Calculated properties

aqueous-phase InCl2(H2O)-SbH2, prior to attack on the bond marked by the dash by B3LYP-D4/C-PCM => interatomic distance r(In-Sb) for the bond to the departing group 2.784 Å
second intermediate along the pathway by which HBr breaks the In–Sb bond of InCl2(H2O)-SbH2 (a cluster representing InSb) in water, 3 further explicit waters, etchant at 1 mol/L, its parts already together, a path on which the metal first binds the new group; at this point: with the bond whole and a new group other than water on the metal by B3LYP-D4/C-PCM => interatomic distance r(In-Sb) for the bond to the departing group 3.040 Å, d(In–Br) of the new bond 2.638 Å, bond angle between the newly attached and departing groups 90 °